First-principles data

Crystal & System & Functional & Isotropic on-site force constant of Fe [eV/Å²] \\
\hline
rock-salt MgO & Fe interstitial, q = +3, 5 unpaired spins & DFT-HSE06 & 33.7 \\